Computed values

crystal	space group	system	functional	result
MoSeTe	P-6m2, #187	(0001)-plane biaxial strain: -2%	rev-vdW-DF2	lattice parameter a 3.347 angstrom; lattice parameter c 13.68 angstrom; ρ_calc 7.571 g/cm^3; average distance from each atom to its closest neighbor 2.626 angstrom; minimum distance from Te to its nearest neighbors 2.703 angstrom; largest Te–ligand distance in the first coordination shell 2.703 angstrom
La3Ni4Sn4	Immm, #71	-	PBE	lattice parameter a 4.346 angstrom; b-axis lattice constant 4.543 angstrom; lattice parameter c 25.48 angstrom
CaFeOS	Cmc2_1, #36	external pressure of 2 GPa	PBE	lattice parameter a 3.721 angstrom; b-axis lattice constant 6.463 angstrom; lattice parameter c 10.93 angstrom; ρ_calc 3.637 g/cm^3; average distance from each atom to its closest neighbor 2.066 angstrom; minimum distance from S to its nearest neighbors 2.250 angstrom
NiPdPt2Si4	Pm, #6	external pressure of 12 GPa	PBE	lattice parameter a 5.423 angstrom; b-axis lattice constant 3.445 angstrom; lattice parameter c 5.852 angstrom; ρ_calc 10.14 g/cm^3; average distance from each atom to its closest neighbor 2.359 angstrom
GeSi7	Cm, #8	relaxed from P1	PBEsol	lattice parameter a 12.82 angstrom; b-axis lattice constant 3.872 angstrom; lattice parameter c 6.692 angstrom; ρ_calc 2.734 g/cm^3; average distance from each atom to its closest neighbor 2.358 angstrom; interaxial angle β in the conventional cell 100.1 deg
CoNiGeSi	Pm	-1% biaxial strain in the (001) plane	LDA	lattice parameter a 5.142 angstrom; b-axis lattice constant 3.172 angstrom; lattice parameter c 11.65 angstrom; ρ_calc 7.633 g/cm^3; average distance from each atom to its closest neighbor 2.260 angstrom; minimum distance from Ni to its nearest neighbors 2.232 angstrom
Al7CuRu8	I4/mmm, #139	(001)-plane biaxial strain: +0.5%	r²SCAN	lattice parameter a 8.468 angstrom; lattice parameter c 5.918 angstrom; ρ_calc 8.305 g/cm^3; average distance from each atom to its closest neighbor 2.572 angstrom; minimum distance from Al to its nearest neighbors 2.581 angstrom; largest Al–ligand distance in the first coordination shell 2.602 angstrom
GeSi6Sn	Amm2, #38	-	r²SCAN	lattice parameter a 3.959 angstrom; b-axis lattice constant 7.932 angstrom; lattice parameter c 11.23 angstrom; ρ_calc 3.388 g/cm^3; average distance from each atom to its closest neighbor 2.394 angstrom; minimum distance from Sn to its nearest neighbors 2.516 angstrom
HfSnGe2O8	I-4	-1.6% uniaxial strain along [001]	PBEsol	lattice parameter a 4.852 angstrom; lattice parameter c 10.42 angstrom; ρ_calc 7.726 g/cm^3; average distance from each atom to its closest neighbor 1.839 angstrom; minimum distance from Hf to its nearest neighbors 2.107 angstrom; largest Hf–ligand distance in the first coordination shell 2.228 angstrom
Ge2SbScTe5	P3m1, #156	external pressure of 1 GPa	rev-vdW-DF2	lattice parameter a 4.186 angstrom; lattice parameter c 16.91 angstrom; ρ_calc 6.146 g/cm^3; average distance from each atom to its closest neighbor 2.914 angstrom; minimum distance from Sb to its nearest neighbors 2.960 angstrom; largest Sb–ligand distance in the first coordination shell 3.251 angstrom
HfMoN2	P-3m1, #164	(11-20)-plane biaxial strain: +0.8%	r²SCAN	lattice parameter a 2.972 angstrom; lattice parameter c 5.798 angstrom; ρ_calc 11.40 g/cm^3; average distance from each atom to its closest neighbor 2.237 angstrom; minimum distance from Hf to its nearest neighbors 2.249 angstrom; largest Hf–ligand distance in the first coordination shell 2.252 angstrom
CuO3Ta	R-3c, #167	external pressure of 4 GPa	PBEsol	lattice parameter a 5.138 angstrom; lattice parameter c 14.09 angstrom; ρ_calc 9.045 g/cm^3; average distance from each atom to its closest neighbor 1.962 angstrom; Cu-site bond length averaged over the 3 nearest neighbours 1.955 angstrom